Simulation summary

| compound | symmetry | functional | remark | relative total energy (P3m1 phase taken as zero) [meV per atom] |
|---|---|---|---|---|
| CuAu-I ordered InGaAs2 | - | DFT-LDA | doubtful: it includes the strain energy of another functional's geometry | -18.88 |
| Mg2SeTe | R3m, #160 | rMS-RPBEl | - | 4.23 |
| Zn2SeTe | R3m, #160 | PBEsol+D3 | - | -3.43 |
| ZrSSe | P63mc, #186 | rev-vdW-DF2 | - | 6.03 |
| AgGaS2 | R3m, #160 | hybrid DFT (HSE06) | doubtful: it includes the strain energy of another functional's geometry | 25.16 |